PBEsol gives trigonal AuMgP(112̄0) surface (space group No. 156) (8.2 Å film) a CBM depth below vacuum of 4.12 eV.
In experiments on undoped Zn2TiO4 (cubic inverse spinel, Fd-3m), the optical gap is 3.44 eV (direct Tauc plot, phase assigned within multiphase powder, diffuse reflectance Tauc plot). DD-RSH-CAM gives Sn substituting for Zn (6-fold site) in Zn2TiO4 (space group P4322) (1 in 8) (remark: doubtful: a hybrid seldom loses a moment, so this one has probably kept a false state from its start) a calculated largest spacing between adjacent energy levels near the Fermi level of 2.518 eV, a calculated E_LUMO − E_HOMO of 2.518 eV, a total magnetization of the cell of 0.000 μB and a largest local spin magnetic moment μ_spin of 0.774 μB.
HSE06 predicts that a Sb_P center in tetragonal Cu₂PS₄ (space group No. 121) (1 in 8) (remark: doubtful: it relaxed to a cell whose proportions differ from the given one's by over 8%) has an energy of substitution of 1.23 eV.
r2SCAN+SOC predicts that a La_Sr center (18-fold site) in monoclinic Ag₉In₂Sr₃ (space group No. 12) (1 in 6) has a N(E) within ~0.4 eV of E_F of 0.428 states/eV per atom.